Formula, Space group, Case, Theory, Remark, Electron effective mass [electron masses], measured
tetragonal ordered LaSbO2I1.5Br0.5, I4mm, -, OFR2, -, 0.27, -
cubic YCoZn4, F-43m, under an applied pressure of 2.5 GPa, optPBE-vdW, doubtful: the gap is so narrow that the bands may be inverted, 0.88, -
tetragonal BeMgGe2P4, I-4, -, r2SCAN, doubtful, 0.51, -
tetragonal NaLaTi2O6, P4/mmm, -, mBJ, -, 0.88, -
trigonal SrNb2O6, P-31m, -2.4% (0001) biaxial strain, mBJ, doubtful, 1.90, -
trigonal InGa2Al3As6, P3m1, +1.6% uniaxial deformation along [11-20], AK13, -, 0.21, -
monoclinic Al2Se5, C2/m, under an applied pressure of 3 GPa, rev-vdW-DF2, -, 0.22, -
MgAl2SiO6, R3, -, HSE06, -, 0.39, -
trigonal GaAl2As3, P3m1, "+3.6% biaxial strain in (0001), no Poisson relaxation", MGGAC, -, 0.20, -
orthorhombic V2S5, Pmmn, -, r²SCAN+D3(BJ), -, 1.31, -
rhombohedral ZnSe, R3m, -, N12, -, 0.11, "ZnSe (phase not stated): electron mass 0.16 m_e (4.2 K, photoluminescence)"
cubic TaIrCuIn, F-43m, -, SCAN, -, 1.18, -